Relaxed structures from a DFT study of a recoiling Sb atom in Sb2Te3; tetradymite structure, bonded to 6 Te, 140-atom cell at 0 K, at r2SCAN+rVV10's lattice, 53° from pointing at a bonded neighbour, on a line that passes 2.2 Å from the Te atom 4.8 Å ahead

They can include metastable forms, forms that only their symmetry keeps from distorting, and reference structures, such as a clean host or a free molecule. Many lattices were held, and may come from another functional. Learned potentials proposed many of the starting structures, and made any amorphous part.

A supercell (56 Sb and 84 Te atoms), relaxed in r2SCAN:
140
Lattice="-10.7144 -8.6604 -10.3616 -6.4286 13.6091 -10.3616 8.5715 -12.3719 -10.3616" pbc="T T T"
Te -6.425 -6.186 -27.405
Te -4.29 -14.841 -24.404
Te -6.433 -11.137 -24.403
Te -8.574 -7.423 -24.401
Te -4.287 -7.423 -24.403
Te -10.718 -3.711 -24.403
Te -6.433 -3.708 -24.402
Te -2.147 -3.706 -24.404
Te -12.858 0 -24.403
Sb -4.284 -12.376 -22.703
Sb -6.427 -8.66 -22.702
Sb -2.139 -8.662 -22.698
Sb -8.567 -4.951 -22.705
Sb -4.283 -4.949 -22.701
Sb -10.71 -1.239 -22.698
Sb -6.426 -1.239 -22.698
Sb -2.141 -1.241 -22.704
Te -2.142 -13.61 -20.718
Te -4.284 -9.899 -20.725
Te -6.427 -6.186 -20.719
Te -2.144 -6.186 -20.728
Te -8.572 -2.474 -20.723
Te -4.288 -2.474 -20.721
Te 0.001 -2.475 -20.718
Te -14.999 1.238 -20.719
Te -10.716 1.237 -20.728
Te -6.429 1.238 -20.729
Te -2.141 1.236 -20.725
Sb -2.148 -18.556 -18.742
Sb -4.288 -14.846 -18.744
Sb -0.004 -14.843 -18.744
Sb -6.431 -11.131 -18.743
Sb -2.146 -11.133 -18.748
Sb -8.575 -7.42 -18.744
Sb -4.289 -7.423 -18.745
Sb -0.005 -7.421 -18.741
Sb -10.718 -3.71 -18.748
Sb -6.433 -3.71 -18.748
Sb -2.144 -3.712 -18.744
Sb 2.139 -3.708 -18.744
Sb -12.86 0 -18.745
Sb -8.576 0.002 -18.742
Sb -4.288 0.004 -18.743
Sb -0.003 0.002 -18.748
Sb -15.004 3.714 -18.748
Sb -10.716 3.711 -18.744
Sb -6.432 3.715 -18.744
Sb -2.146 3.712 -18.745
Te -2.141 -16.083 -17.045
Te -4.282 -12.371 -17.043
Te 0.005 -12.377 -17.046
Te -6.424 -8.666 -17.043
Te -2.139 -8.664 -17.044
Te 2.147 -8.66 -17.043
Te -8.566 -4.954 -17.046
Te -4.285 -4.949 -17.043
Te 0.002 -4.949 -17.045
Te -10.71 -1.241 -17.044
Te -6.425 -1.238 -17.043
Te -2.139 -1.236 -17.043
Te 2.148 -1.242 -17.046
Te -12.856 2.474 -17.043
Te -8.569 2.474 -17.045
Te -4.281 2.469 -17.043
Te 0.004 2.471 -17.044
Te -10.711 6.188 -17.043
Te -6.423 6.181 -17.046
Te -2.148 -13.604 -14.039
Te 2.139 -13.61 -14.042
Te -8.576 -9.894 -14.041
Te -4.29 -9.892 -14.042
Te -0.002 -9.897 -14.04
Te 4.285 -9.897 -14.042
Te -10.72 -6.181 -14.039
Te -6.432 -6.187 -14.042
Te -2.147 -6.186 -14.041
Te 2.138 -6.183 -14.041
Te -8.574 -2.474 -14.04
Te -4.287 -2.474 -14.042
Te -0.005 -2.47 -14.039
Te -10.718 1.237 -14.041
Te -6.433 1.24 -14.041
Te -2.147 1.242 -14.042
Te -4.289 4.948 -14.042
Te -8.577 4.954 -14.039
Te -6.431 8.66 -14.04
Sb -6.426 -11.135 -12.34
Sb -2.139 -11.138 -12.341
Sb 2.145 -11.135 -12.341
Sb 6.433 -11.137 -12.337
Sb -8.568 -7.425 -12.336
Sb -4.284 -7.427 -12.342
Sb 0.005 -7.425 -12.343
Sb 4.289 -7.424 -12.34
Sb -10.711 -3.715 -12.341
Sb -6.426 -3.711 -12.34
Sb -2.139 -3.714 -12.337
Sb 2.145 -3.714 -12.336
Sb -8.567 -0.002 -12.343
Sb -4.283 -0.001 -12.339
Sb 0.004 -0.004 -12.341
Sb -6.426 3.71 -12.336
Sb -2.141 3.708 -12.342
Sb -8.568 7.42 -12.341
Sb -4.284 7.423 -12.341
Sb -6.424 11.133 -12.343
Te -6.431 -8.659 -10.36
Te -2.142 -8.661 -10.356
Te 2.144 -8.66 -10.357
Te 6.427 -8.661 -10.366
Te -8.572 -4.948 -10.367
Te -4.284 -4.95 -10.364
Te 0 -4.949 -10.362
Te 4.284 -4.948 -10.359
Te -6.427 -1.237 -10.357
Te -2.144 -1.238 -10.366
Te 2.142 -1.237 -10.367
Te -8.571 2.474 -10.361
Te -4.288 2.475 -10.359
Te 0.001 2.474 -10.356
Te -6.429 6.187 -10.367
Te -2.141 6.185 -10.363
Sb -6.43 -6.182 -8.381
Sb -2.146 -6.184 -8.387
Sb 2.139 -6.184 -8.387
Sb -4.289 -2.474 -8.384
Sb -0.005 -2.472 -8.38
Sb -6.433 1.239 -8.386
Sb -2.145 1.237 -8.383
Sb -4.288 4.952 -8.381
Te 4.287 -7.423 -6.681
Te -6.424 -3.717 -6.681
Te -2.138 -3.715 -6.682
Te 2.147 -3.712 -6.682
Te -4.285 0 -6.681
Te 0.002 0 -6.683
Te -2.139 3.713 -6.681
Te -4.281 7.418 -6.681
Te -2.147 -1.237 -3.68
Te 0 0 0

A supercell after a recoil (56 Sb and 84 Te atoms), relaxed in r2SCAN:
140
Lattice="-10.7144 -8.6604 -10.3616 -6.4286 13.6091 -10.3616 8.5715 -12.3719 -10.3616" pbc="T T T"
Te -6.437 -6.179 -27.346
Te -8.573 -7.431 -24.357
Te -4.29 -7.426 -24.353
Te -4.337 -14.87 -24.302
Te -6.439 -11.167 -24.349
Te -10.701 -3.718 -24.335
Te -6.452 -3.711 -24.348
Te -2.156 -3.709 -24.35
Te -12.858 0.007 -24.33
Sb -6.455 -8.674 -22.713
Sb -4.297 -4.94 -22.667
Sb -10.706 -1.257 -22.668
Sb -6.433 -1.245 -22.672
Sb -4.333 -12.396 -22.6
Sb -2.148 -8.605 -22.589
Sb -2.147 -1.239 -22.65
Sb -8.568 -4.857 -22.538
Te -4.288 -9.898 -20.657
Te -6.43 -6.216 -20.668
Te -2.154 -6.174 -20.664
Te -12.852 -2.481 -20.696
Te -4.293 -2.478 -20.689
Te -8.569 -2.437 -20.69
Te -10.691 1.203 -20.665
Te -6.489 1.208 -20.67
Te 2.131 1.246 -20.668
Te -2.136 1.257 -20.671
Te -2.163 -13.614 -20.641
Te -0.003 -9.878 -20.636
Te -0.012 -2.447 -20.642
Sb -10.687 -3.757 -18.797
Sb -6.459 -3.76 -18.786
Sb -12.897 0.048 -18.766
Sb -4.291 0.051 -18.778
Sb -10.785 3.697 -18.79
Sb -6.418 3.701 -18.799
Sb -2.16 -18.561 -18.705
Sb 0.001 -14.847 -18.671
Sb -6.433 -11.136 -18.728
Sb -2.161 -11.122 -18.681
Sb -8.572 -7.442 -18.677
Sb -4.292 -7.421 -18.662
Sb -0.009 -7.399 -18.671
Sb -2.153 -3.667 -18.672
Sb -0.008 0.012 -18.705
Sb -15.036 3.741 -18.705
Sb -4.296 -14.85 -18.642
Sb 2.118 -3.674 -18.649
Sb -2.163 3.711 -18.641
Te -2.143 -16.088 -16.976
Te -4.298 -12.367 -16.984
Te 0.011 -12.363 -16.975
Te -6.433 -8.674 -16.985
Te -2.142 -8.659 -16.975
Te 2.153 -8.648 -16.981
Te -8.572 -4.958 -17.023
Te -4.313 -4.949 -17.011
Te -0.015 -4.93 -16.965
Te -10.971 -1.396 -16.958
Te -6.213 -1.363 -16.986
Te -2.156 -1.202 -17.01
Te 2.136 -1.22 -16.976
Te -12.87 2.472 -17.023
Te -4.317 2.461 -17.011
Te -0.002 2.472 -16.979
Te -8.602 2.753 -16.968
Te -10.739 6.169 -17.019
Te -6.428 6.157 -16.996
Sb -8.603 0.005 -16.092
Te -2.149 -13.606 -14.013
Te 2.133 -13.602 -13.975
Te -8.575 -9.886 -13.981
Te -4.308 -9.92 -13.977
Te -0.014 -9.92 -13.968
Te 4.266 -9.906 -13.987
Te -10.73 -6.161 -13.985
Te -6.441 -6.187 -13.985
Te -2.15 -6.2 -13.999
Te 2.118 -6.199 -13.998
Te -0.008 -2.505 -13.999
Te -2.152 1.225 -13.993
Te -4.302 4.956 -13.971
Te -6.435 8.668 -13.987
Te -8.568 -2.479 -13.913
Te -4.253 -2.512 -13.933
Te -10.721 1.239 -13.916
Te -6.425 1.253 -13.913
Te -8.586 5.009 -13.931
Sb 0.027 -0.016 -12.358
Sb -2.16 -11.157 -12.289
Sb 6.398 -11.104 -12.326
Sb -8.589 -7.45 -12.317
Sb -0.008 -7.452 -12.292
Sb 4.264 -7.463 -12.327
Sb -4.288 -7.444 -12.316
Sb -2.136 -3.73 -12.271
Sb 2.128 -3.74 -12.26
Sb -2.143 3.707 -12.283
Sb -8.57 7.442 -12.259
Sb -4.275 7.434 -12.288
Sb -6.43 11.165 -12.342
Sb -6.348 -11.196 -12.171
Sb 2.039 -11.197 -12.182
Sb -6.389 -3.752 -12.221
Sb -10.752 -3.74 -12.221
Sb -8.564 -0.003 -12.153
Sb -4.238 -0.028 -12.237
Sb -6.43 3.768 -12.221
Te -2.156 -8.666 -10.321
Te 2.132 -8.663 -10.283
Te 6.41 -8.663 -10.306
Te -6.458 -8.648 -10.316
Te -4.281 -4.965 -10.3
Te 0.019 -4.982 -10.282
Te 4.276 -4.959 -10.295
Te -8.588 -4.943 -10.289
Te 2.137 -1.25 -10.312
Te -6.417 -1.246 -10.281
Te -2.139 -1.249 -10.302
Te 0.003 2.449 -10.319
Te -4.287 2.472 -10.311
Te -6.439 6.206 -10.297
Te -4.315 9.911 -10.298
Sb -6.444 -6.169 -8.316
Sb -2.14 -6.207 -8.291
Sb 2.125 -6.182 -8.299
Sb -4.268 -2.483 -8.315
Sb 0.013 -2.488 -8.342
Sb -6.425 1.247 -8.29
Sb -2.142 1.235 -8.317
Sb -4.279 4.96 -8.337
Te -2.116 3.72 -6.669
Te 4.282 -7.432 -6.582
Te -6.425 -3.713 -6.612
Te -2.127 -3.728 -6.617
Te 2.15 -3.701 -6.63
Te -4.271 -0.004 -6.61
Te -0.006 -0.011 -6.628
Te -4.292 7.43 -6.648
Te -2.164 -1.228 -3.648
